Q: What does HSE12s give for monoclinic Pd₂AsTe [P2₁/c]?
A: The mean density of states in a window of roughly ±0.4 eV centred on E_F is 0.380 states/eV per atom.

Task: estimate the PBEsol result for orthorhombic MoSi₃C₄ [Fmm2].
Answer: mean density of states in a window of roughly ±0.4 eV centred on E_F 0.393 states/eV per atom, spin polarization P close to the Fermi level 16.18 % and maximum local spin moment 1.060 μ_B

Task: estimate the HSE06 result for orthorhombic YAlC [Cmcm].
Answer: mean density of states in a window of roughly ±0.4 eV centred on E_F 0.099 states/eV per atom

Task: estimate the r2SCAN+SOC result for monoclinic Ti₄Ge₂AlPb [P2/m].
Answer: mean density of states in a window of roughly ±0.4 eV centred on E_F 0.538 states/eV per atom

Q: What does r2SCAN give for a silicon atom occupying a germanium lattice site (Si(Ge)) (next to 2 Ge and 8 Hf) in monoclinic Hf₄MoGe₃ [C2/c] (1 out of 12)?
A: The mean density of states in a window of roughly ±0.4 eV centred on E_F is 0.488 states/eV per atom.

Task: estimate the LAK result for a neutral W vacancy (next to 4 Ta and 4 W) in TaW2Mo [Pmmm] (32-atom cell).
Answer: mean density of states in a window of roughly ±0.4 eV centred on E_F 0.546 states/eV per atom

Task: estimate the rSCAN result for Ga4PBi2Sb [P-42m].
Answer: mean density of states in a window of roughly ±0.4 eV centred on E_F 0.067 states/eV per atom and E_mix (ref. Ga₄PBi₃ and Ga₄PSb₃, both P4̄3m) 4.182 meV per atom

Q: What does HSE06 give for a tantalum atom occupying a scandium lattice site (Ta(Sc)) (site 3 of 3) in monoclinic Sc₅ZrRu₆ [C2/m] (1 out of 10)?
A: The mean density of states in a window of roughly ±0.4 eV centred on E_F is 0.446 states/eV per atom.

Task: estimate the mBEEF result for a niobium atom occupying a titanium lattice site (Nb(Ti)) in hexagonal Zr₃TiWSi₃ [P6̄c2] (1 out of 4).
Answer: mean density of states in a window of roughly ±0.4 eV centred on E_F 0.558 states/eV per atom

Q: What does HSE06 give for neutral carbon in an interstitial position (Cᵢ) in tetragonal ScPd₂In₇ [I4/mmm] (30-atom simulation cell)?
A: The mean density of states in a window of roughly ±0.4 eV centred on E_F is 0.297 states/eV per atom.

Q: What does HISS give for Bi substituting for Te in ZrTe2 [C2/m] (1 in 24)?
A: The mean density of states in a window of roughly ±0.4 eV centred on E_F is 0.154 states/eV per atom.

Task: estimate the r2SCAN result for a germanium atom occupying a tin lattice site (Ge(Sn)) in hexagonal Y₆NiSn₂ [P6̄2m] (1 out of 6).
Answer: mean density of states in a window of roughly ±0.4 eV centred on E_F 1.226 states/eV per atom

Task: estimate the HSE06 result for a silicon atom occupying a germanium lattice site (Si(Ge)) in tetragonal Mg₃Ge₂ [P4₃2₁2] (1 out of 16).
Answer: mean density of states in a window of roughly ±0.4 eV centred on E_F 0.235 states/eV per atom

Q: What does PBEsol give for MnCo2NiPt4 [Fmm2]?
A: The mean density of states in a window of roughly ±0.4 eV centred on E_F is 1.121 states/eV per atom, the spin polarization P close to the Fermi level is -36.36 %, the maximum local spin moment is 3.436 μ_B and the E_mix (ref. MnCo₂Ni₅ and MnCo₂Pt₅, both Fmm2) is -34.26 meV per atom.

Task: estimate the TM result for a neutral silicon-site vacancy (V(Si)) in tetragonal HfTa₂Si₂ [P4/mbm] (40-atom simulation cell).
Answer: mean density of states in a window of roughly ±0.4 eV centred on E_F 0.325 states/eV per atom

Q: What does r2SCAN+rVV10 give for rhombohedral Mn₂CrGeS₆ [R3]?
A: The mean density of states in a window of roughly ±0.4 eV centred on E_F is 0.303 states/eV per atom, the spin polarization P close to the Fermi level is 45.82 % and the maximum local spin moment is 3.904 μ_B.